| Crystal | Space group | Case | Theory | Remark | Result |
|---|---|---|---|---|---|
| gas-phase dissociation CoCp2⁻ → CoCp⁻ + Cp | - | - | ωB97M-V//ωB97X-D3(BJ) | not checked against measurements; a structure keeps a stray imaginary mode | dissociation energy D_0 3.70 eV |
| gaseous Co(tmeda) | - | name: (tetramethylethylenediamine)cobalt | binary-encounter-Bethe (BEB) theory on Hartree-Fock orbitals with an ωB97M-V threshold | not checked against measurements; its ionization threshold is unsure; Hartree-Fock's electronic state may differ from DFT's; a ground state's spin is unsure | peak electron-impact TICS 24.6 Å²; electron energy E<sub>max</sub> at peak ionization cross section 76 eV |
| the aqueous cleavage of the Si-C bond of SiF3-CH2CH2SiH3 (a cluster model of SiC or SiCO) by water | - | 3 further explicit waters, in pure water, associative path | PBE0-D3(BJ)/SMD//B3LYP-D4 | this method missed its lab check | Gibbs energy change ΔG for forming the prereaction complex from the separated reactants at 25 °C 22.2 kJ mol⁻¹; ΔG<sub>TS1</sub> vs. isolated reactants (Si–O bond making plus 2 H transfers, T = 25 °C) 55.7 kJ mol⁻¹; ΔG of the adduct intermediate with respect to the separate reactants at 25 °C 32.3 kJ mol⁻¹; second transition-state free energy at 25 °C for silicon–carbon bond cleavage with 3 hydrogen transfers, referenced to infinitely separated reactants 141.8 kJ mol⁻¹; ΔG(separated reactants → product complex) at 25 °C -56.3 kJ mol⁻¹ |
| a-InGaZnO<sub>4</sub> model prepared by cooling at 270 K/ps | - | O atom (bonded to 2 In and 2 Zn; 3.65 Å from the defect) at interstitial H (charge +1; as a hydroxyl; nearest metals In at 2.7 Å, Zn at 2.8 Å, In at 2.8 Å, In at 3.1 Å and In at 3.1 Å) | HSE06 on r2SCAN geometries | such values missed their lab check; a learned potential made the glass; includes a lasting rearrangement of the glass; the sign means little, as η is near 1 | ¹⁷O quadrupolar coupling constant C_Q -3.84 MHz |
| Ru thermal ALD on Ru(10-15) with Ru(TMM)(CO)<sub>3</sub> as the precursor and O<sub>3</sub> as the co-reactant | - | doses: 10 Pa for 2 s then 100 Pa for 10 s, with 5 s purges, tmm: trimethylenemethane | a mean-field microkinetic model on RPBE//rev-vdW-DF2 (worse than guessing on published processes) | this model missed its lab check; every site acts as a step edge in the model; the precursor already loosens a ligand as it lands; the model has no sink for the precursor's carbon, so any that stays limits growth; no sign that the precursor is stable; saturation is unsure, as dense layers rebuild the surface; near this end, etching may be this functional's error | upper temperature limit of the ALD window (scanned from 50 to 400 °C) 250 °C |
| CH<sub>3</sub>N(CH)CH<sub>2</sub>CN(CH<sub>3</sub>)CH<sub>3</sub>* + O* → CH<sub>3</sub>N(C)CH<sub>2</sub>CN(CH<sub>3</sub>)CH<sub>3</sub>* + OH* step on the (111) surface of Ni | - | - | harmonic transition-state theory on r2SCAN+rVV10//rev-vdW-DF2 | the same calculation in rev-vdW-DF2 missed its lab check on barriers; a lower path, on which other bonds change too, may exist | log10 of the forward rate constant in s⁻¹ at 200 °C, per site at unit coverages 3.1; log10 of the forward rate constant in s⁻¹ at 300 °C, per site at unit coverages 5.0; log10 of the forward rate constant in s⁻¹ at 400 °C, per site at unit coverages 6.3; common logarithm of the rate constant of the back reaction in s⁻¹ per site, at 300 °C and unit coverages 0.9 |
| reaction Al(CH3)(Cp)* → Al(Cp)* + CH3* on Al/Ir-terminated IrAl(110) | - | - | RPBE//rev-vdW-DF2 | this method puts whole depositions too far uphill | reaction energy for separately adsorbed reactants and products -0.06 eV |
| cubic OsAl | Pm-3m, no. 221 | missing osmium atom | r²SCAN | this method missed its lab check on diffusion in compounds; uses lower magnetic states in which it wasn't relaxed | E<sub>f</sub>,eff (300 °C, stoichiometric composition) 1.49 eV |
| non-crystalline In-Ga oxide of metal composition In:Ga = 1:1 | - | O atom (bonded to 3 In and 1 Ga; 3.28 Å from the defect) at an O vacancy holding two H (charge +2; as one H on metal and a hydroxyl; the missing O was bonded to 1 In and 2 Ga; nearest metals Ga at 1.8 Å, Ga at 1.9 Å, In at 2.4 Å, Ga at 3.4 Å and In at 3.8 Å) | HSE06 on r2SCAN geometries | such values missed their lab check; a learned potential made the glass | ¹⁷O quadrupolar coupling constant C_Q 2.18 MHz |
| a 4-atom Ru cluster on bare wurtzite ZnO(10-10) | - | lowest form found, unreacted with the surface | rev-vdW-DF2 | the same calculation in r2SCAN+rVV10 missed its lab check; its magnetic state differs between methods | energy per atom above the bulk-metal reference 2.70 eV; average binding energy per atom of the supported cluster, free-atom reference (positive = bound) 4.46 eV |
| single Nb atom on free-standing graphene with a 3-atom vacancy cluster (trivacancy) | - | - | rev-vdW-DF2 on r2SCAN+rVV10 geometries | not checked against measurements; leaving the opening costs more | through-plane migration barrier across the sheet from the landing site 0.01 eV |
| symmetrical tilt grain boundary (30-31)[1-210] in hcp zirconium | - | - | r²SCAN | not checked against measurements; r2SCAN puts another bulk phase lower; a lower structure may exist; the work of separation may be too high; may not be converged; may depend on the cell's size | W<sub>sep</sub> (work of separation) 3.12 J/m² |
| the gas-phase reaction TeH(OMe) → TeH + OMe | - | - | ωB97M-V//PBE0-D3(BJ) | not checked against measurements; spin-orbit coupling is treated only roughly | bond dissociation enthalpy (BDE) at 298 K 191.1 kJ mol⁻¹; reaction Gibbs energy, Δ<sub>r</sub>G, at T = 298 K and p = 1 bar 151 kJ mol⁻¹; reaction Gibbs energy, Δ<sub>r</sub>G, at T = 500 K and p = 1 bar 123 kJ mol⁻¹; reaction Gibbs energy, Δ<sub>r</sub>G, at T = 700 K and p = 1 bar 96 kJ mol⁻¹ |
| Au2HfAl | Fm-3m | r2SCAN structure | GGA-PBEsol | the lattice has imaginary phonons at 295 K in one or more functionals | average carrier speed at the Fermi level 8.96 ×10⁵ m/s |
| atomic I adsorbed on Ru/Si-terminated CsCl-type RuSi(110) | - | - | rev-vdW-DF2 | this method missed its lab check on binding energies | harmonic ΔG<sub>ads</sub> at 200 °C, 10 Pa -1.74 eV; harmonic ΔG<sub>ads</sub> at 300 °C, 10 Pa -1.54 eV; harmonic ΔG<sub>ads</sub> at 400 °C, 10 Pa -1.34 eV |
| Mo(110) (clean surface) | - | MoO2Cl2 adsorbed on a full inhibitor layer of butanal (bound by butanal → C4H7O* + ½ H2; 5.9 per nm²), 1.54 nm² supercell | optB88-vdW//r2SCAN+rVV10 | not checked against measurements; it binds more strongly between the inhibitors; the adsorbed precursor is ionized, so this holds only at about one per cell | ΔE<sub>ads</sub> for the molecularly adsorbed state (negative = stable) -0.78 eV |
| H interstitial in amorphous In-Ga-Zn-O (In:Ga:Zn = 1:2:1) | - | site mean, E<sub>F</sub> set to the CBM, μ = ½E(H<sub>2</sub>) | HSE06 (relaxed in HSE06) | a learned potential made the glass; not checked against measurements | formation energy at charge +1 -0.44 eV; DFE in charge state -1 (hydride only in charge state -1) 0.80 eV |
| non-crystalline HfO<sub>2</sub> layer over a non-crystalline InGaZn<sub>4</sub>O<sub>7</sub> underlayer | - | Hf atom (bonded to 5 O at 1.96 to 2.24 Å; 2.1 Å from the defect's centre; 0.6 Å into the amorphous HfO2 from the interface) at an O vacancy with added NH (charge +4; 0.4 Å into the amorphous InGaZn4O7 from the interface) in a stack | r2SCAN ΔSCF on HSE06 geometries | atoms' shifts narrowly missed their lab check; one small model of the interface; includes a wider rearrangement of the stack; atoms move off their sites; the passivant doesn't stay bonded at the defect; the frozen core made Hf's shifts 21% too large in test molecules | defect-induced shift in the Hf 4f binding energy of the same atom 0.38 eV |
| cubic Y2O3 | Ia-3 | interstitial Ta, with the pure elements as reservoirs | HSE | a lower state may be missing; a hybrid suits this metal reservoir poorly; not checked against measurements | formation energy in the +4 charge state with the Fermi level at the valence band maximum -8.53 eV; formation energy in the +3 charge state with the Fermi level at the valence band maximum -5.56 eV; formation energy in the +2 charge state with the Fermi level at the valence band maximum -2.33 eV; formation energy in the +1 charge state with the Fermi level at the valence band maximum 1.96 eV; formation energy in the 0 charge state with the Fermi level at the valence band maximum 6.59 eV; formation energy in the -1 charge state with the Fermi level at the valence band maximum 11.68 eV |
| isolated Cd⁰–Cs⁰ atom pair | - | lowest state found, V(r)/(Z_1Z_2e²/4πε_0r) | scalar-relativistic r2SCAN | not checked against measurements | screening function φ(0.35 Å) 0.0879; screening function φ(0.4 Å) 0.0702; screening function φ(0.45 Å) 0.0572; screening function φ(0.5 Å) 0.0470; screening function φ(0.6 Å) 0.0317; screening function φ(0.7 Å) 0.0217 |
| isolated Se⁰–Br⁰ atom pair | - | lowest state found, referenced to the free atoms | scalar-relativistic MP2 | not checked against measurements | potential energy of interaction with the atoms 0.6 Å apart 1076.8 eV; potential energy of interaction with the atoms 0.7 Å apart 596.6 eV; potential energy of interaction with the atoms 0.8 Å apart 352.2 eV; potential energy of interaction with the atoms 0.9 Å apart 220.4 eV; potential energy of interaction with the atoms 1 Å apart 143.2 eV; potential energy of interaction with the atoms 1.1 Å apart 94.22 eV |
| gaseous MoOFCl | - | name: chlorofluorooxomolybdenum | PBE0-D3(BJ)//ωB97X-D3(BJ) | not checked against measurements | vertical ionization energy 9.78 eV; adiabatic ionization energy (AIE) 9.39 eV; vertical electron affinity (VEA) 1.67 eV; EA_adiab 1.76 eV; anion VDE 1.85 eV |
| amorphous Al<sub>2</sub>O<sub>3</sub> with 7.2 OH/nm² | - | reaction [C6H4N3]* + MoCl5 → Cl* + [C6H4N3]MoCl4 at a full inhibitor layer of benzotriazole (bound by benzotriazole + OH* → C6H4N3* + H2O; 3.6 per nm²), less one molecule per cell,, lateral cell area 1.11 nm², under 10 Pa of gas | transition-state theory on HSE06-D3(BJ)//r2SCAN+rVV10 | not checked against measurements; from a constrained structure, not a true saddle; one patch of a glass that a learned potential made; the slab has a lower form; the true top may be higher; with estimated vibrations | log10(k/s⁻¹) from the adsorbed state at 400 °C 1.7 |
| polar dissociation of an isolated SiF(NH<sub>2</sub>)<sub>3</sub> molecule to Si(NH<sub>2</sub>)<sub>3</sub>⁺ and F⁻ by electron impact | - | - | r2SCAN-D4//ωB97X-D3(BJ) | not checked against measurements | E<sub>th</sub> (thermochemical, 0 K) 9.04 eV |